Calculated properties

According to PBEsol, monoclinic Ge5Si3 [No. 8] (+3% biaxial (001) strain at constant perpendicular cell length) has a total energy per atom referenced to zero strain of 21.61 meV per atom and a mean in-plane stress σ_∥ (positive = tensile) of 4.953 GPa.

At the PBE+D3(BJ) level, hexagonal MoS2Se2W [No. 187] shows a min. optical phonon freq. at Γ (imag. as negative) of 29.51 cm-1.

According to rigid-ion Morse (force field), trigonal MgO6Zn5 [No. 156] (uniaxial [1-100] strain of +3%, laterally clamped) has a total energy per atom referenced to zero strain of 6.563 meV per atom and a uniaxial tensile stress (negative in compression) of 5.906 GPa.

At the PBEsol level, rhombohedral gallium phosphide [No. 166] (+1.5% biaxial (0001) strain at constant perpendicular cell length) shows a total energy per atom referenced to zero strain of 5.047 meV per atom and a mean in-plane stress σ_∥ (positive = tensile) of 2.752 GPa.